DFT-PBEsol run on NbMo (Cmmm) finished: density of states at the Fermi energy = 0.583 states/eV per atom, average Fermi velocity = 8.170 10⁵ m/s, GH = 82.58 GPa, VRH Young's modulus = 221.8 GPa, ν_VRH = 0.343, vL (polycrystal) = 6.008 km s⁻¹
DFT (LDA) run on melonite (NiTe2), under uniaxial strain of -1% in the [0001] direction (remark: without LO-TO splitting) finished: highest-frequency Γ mode without LO–TO splitting = 227 1/cm
DFT-r2SCAN run on Mg3SeTe2 (No. 156) finished: volume = 31.2 Å3/atom
DFT-PBEsol run on PtNiGe2 (No. 11), (001) plane strained biaxially by -1.5% finished: average DOS within approximately ±0.2 eV of the Fermi level = 0.371 states/eV per atom, strain energy Es = 5.095 meV/atom, average in-plane normal stress (+ tensile, − compressive) = -3.571 GPa
DFT-r2SCAN run on Cr2PtSe2Te4 (No. 156) finished: average DOS within approximately ±0.2 eV of the Fermi level = 0.365 states/eV per atom, spin polarisation of the electronic states near the Fermi level = 26.23 %, largest atomic spin magnetic moment = 3.148 μ_B
DFT-PBE run on MnI2, sheet, +2% uniaxial strain along a shortest lattice vector, other dimensions held (remark: doubtful) finished: hole effective mass (harmonic mean over directions) = 0.617 m₀
DFT-r2SCAN run on 1T'-TaTe2, under uniaxial strain of -4.5% in the [100] direction finished: average DOS within approximately ±0.2 eV of the Fermi level = 0.321 states/eV per atom
DFT-r2SCAN run on Al5Sb4As (I-4) finished: stiffness matrix element C13 = 43.00 GPa, stiffness matrix element C33 = 91.31 GPa, stiffness matrix element C44 = 44.05 GPa, ν_VRH = 0.255, Vickers hardness predicted by an empirical model = 5.225 GPa, vL (polycrystal) = 5.047 km s⁻¹
DFT (LDA) run on NaYF4 (No. 166) finished: calculated smallest direct gap = 6.808 eV
PBEsol+U run on InAg3O2 (No. 51) finished: average DOS within approximately ±0.4 eV of the Fermi level = 0.186 states/eV per atom
r2SCAN+D3(BJ)-ATM run on spinel Y2CdS4 (No. 227), 1 GPa (remark: without LO-TO splitting) finished: highest-frequency Γ mode without LO–TO splitting = 348 1/cm
MEAM (force field) run on hcp Cu (No. 194), (10-10) plane strained biaxially by +1.5% finished: strain energy Es = 3.621 meV/atom, average in-plane normal stress (+ tensile, − compressive) = 3.209 GPa
SevenNet-0 (machine-learned potential) run on HfZrIr6B (No. 99) (remark: without LO-TO splitting) finished: highest-frequency Γ mode without LO–TO splitting = 427 1/cm
SevenNet-l3i5 (machine-learned potential) run on Pb3SnTi2O9 (No. 25) finished: E_form = -2.01 eV/atom
DFT-r2SCAN run on ordered Si0.5Ge0.5 (No. 53), (001) plane strained biaxially by -3% finished: volume = 20.5 Å3/atom
DFT-PBE run on corundum V2O3 finished: largest atomic spin magnetic moment = 0.820 μ_B; vs experiment: ordered moment 1.2 μB (for V)